Within r2SCAN on HSE06 geometries, Hᵢ-C_N in Si₂N₂O (disilicon dinitride oxide) (Cmc2₁, No. 36) (charge -1, spin 1/2, about C1 symmetry, nucleus: Si with 1 O at 1.64 Å, 2 N at 1.73 to 1.74 Å and 1 C at 1.77 Å, 2.21 Å from the atom with the most spin) (remark: this charge is never the stable one) is found to have a ∫(ρ↑ − ρ↓) dV over the atom's Voronoi cell of 0.001 electrons.
Cᵢ-S_Si in diamond cubic silicon (charge +1, spin 1/2, about Cs symmetry, nucleus: Si with 1 C at 1.89 Å and 3 Si at 2.34 to 2.43 Å, 1.89 Å from the atom with the most spin) was studied in hybrid DFT (HSE06), where its ∫(ρ↑ − ρ↓) dV over the atom's Voronoi cell equals 0.009 electrons, its spin-up minus spin-down s occupation in the atom's PAW sphere equals -0.004 electrons, its local p-channel spin population (PAW-sphere projection) equals -0.010 electrons and its atomic d spin population ρ_d (PAW sphere) equals 0.010 electrons.
Within r2SCAN on HSE06 geometries, Os_Ga in InGaZnO₄ (IGZO) (P2/m, No. 10) (Ga and Zn ordered in rows, charge +3, spin 1, about Cs symmetry, nucleus: Os with 5 O at 1.76 to 2.06 Å, part of the defect and with the most spin) is found to have a ∫(ρ↑ − ρ↓) dV over the atom's Voronoi cell of 1.159 electrons.
Si on Ga's site next to a vacancy of Ga in beta-Ga2O3 (C2/m) (charge -1, spin 1/2, on the Ga site with 4 O at a mean 1.84 Å and the Ga site with 4 O at a mean 1.84 Å, about Cs symmetry, nucleus: Ga with 4 O at 1.83 to 1.87 Å, 4.14 Å from the atom with the most spin, mean of 2 alike) was studied in PBEsol on HSE06 geometries (remark: this charge is never the stable one), where its ∫(ρ↑ − ρ↓) dV over the atom's Voronoi cell equals 0.000 electrons.
Oᵢ-Al_Si in 4H-silicon carbide (P6₃mc, No. 186) (4H polytype, charge 0, spin 1/2, on the quasi-cubic site of Si, about Cs symmetry, nucleus: C with 4 Si at 1.86 to 1.90 Å, 2.84 Å from the atom with the most spin, mean of 2 alike) was studied in r2SCAN on HSE06 geometries, where its ∫(ρ↑ − ρ↓) dV over the atom's Voronoi cell equals 0.037 electrons.
Within r2SCAN on HSE06 geometries, F_C in C (carbon) (Fd-3m, No. 227) (charge 0, spin 3/2, about C3v symmetry, nucleus: C with 4 C at 1.47 to 1.55 Å, 1.47 Å from the atom with the most spin, mean of 3 alike) (remark: a state with opposed spins is lower; not HSE06's ground state) is found to have a ∫(ρ↑ − ρ↓) dV over the atom's Voronoi cell of -0.007 electrons.
Within DD-PBE0 on HSE06 geometries, V_Si-B_Ge in zincblende Si₀.₅Ge₀.₅ (an ordered alloy, charge -1, spin 1, about C3v symmetry, nucleus: Si with 4 Ge at 2.40 to 2.41 Å, 6.2 Å from the atom with the most spin, mean of 6 alike) (remark: the ground state is unsure) is found to have a ∫(ρ↑ − ρ↓) dV over the atom's Voronoi cell of 0.019 electrons.
V_O in rutile tin dioxide (charge +1, spin 1/2, about C2v symmetry, nucleus: Sn with 6 O at 2.05 to 2.12 Å, 3.71 Å from the atom with the most spin) was studied in DD-PBE0 on HSE06 geometries, where its ∫(ρ↑ − ρ↓) dV over the atom's Voronoi cell equals 0.013 electrons.
V_O-V_Hf in ordered Hf₀.₅Zr₀.₅O₂ (Pc, No. 7) (polar orthorhombic phase, Hf and Zr in alternate (001) planes, charge -3, spin 1/2, on the O site with 2 Hf and 1 Zr at a mean 2.11 Å, about C1 symmetry, nucleus: Hf with 7 O at 2.04 to 2.24 Å, 3.4 Å from the atom with the most spin) was studied in DD-PBE0 on HSE06 geometries, where its ∫(ρ↑ − ρ↓) dV over the atom's Voronoi cell equals 0.004 electrons.
Within DD-PBE0 on HSE06 geometries, Nᵢ in beta-silicon nitride (P6₃/m, No. 176) (charge 0, spin 1/2, about Cs symmetry, nucleus: Si with 4 N at 1.68 to 1.71 Å, 1.68 Å from the atom with the most spin) is found to have a ∫(ρ↑ − ρ↓) dV over the atom's Voronoi cell of 0.025 electrons.
Hᵢ-Mg_Al in α-alumina (R-3c, No. 167) (charge +1, spin 1/2, about C1 symmetry, nucleus: Al with 6 O at 1.84 to 2.05 Å, 1.99 Å from the atom with the most spin) was studied in r2SCAN on HSE06 geometries (remark: this charge is never the stable one), where its ∫(ρ↑ − ρ↓) dV over the atom's Voronoi cell equals -0.006 electrons.
Ru_Hf in monoclinic hafnium oxide (charge -3, spin 1/2, about C1 symmetry, nucleus: Hf with 7 O at 2.07 to 2.33 Å and 1 Ru at 2.67 Å, 2.67 Å from the atom with the most spin) was studied in hybrid DFT (HSE06) (remark: this charge is never the stable one), where its ∫(ρ↑ − ρ↓) dV over the atom's Voronoi cell equals -0.017 electrons and its atomic d spin population ρ_d (PAW sphere) equals -0.016 electrons.